At the r2SCANh level, rhombohedral UTe15O48 [R-3, #148] shows a calculated fundamental gap including spin–orbit effects of 2.73 eV, a density ρ of 6.51 g cm⁻³ and an energy relative to the most stable decomposition products of 11 meV/atom.

According to DFT (r2SCAN), a (010)-oriented surface of monoclinic IrLa2SrO6 [P2_1/c, #14] has a specific surface energy of 1.05 J/m².

At the DFT (r2SCAN) level, a (0001)-oriented surface of hexagonal AlTi2HfC2 [P6_3/mmc, #194] shows a specific surface energy of 2.08 J/m².

According to DFT-PBEsol, cubic Cu12Co [Im-3, #204] has a maximum on-site magnetic moment of 1.06 Bohr magnetons, a Js of 0.00 T, a magnitude of the spin polarisation P at the Fermi energy of 0.00 % and an energy advantage of parallel spin alignment over the best alternative arrangement of -29 meV per magnetic atom.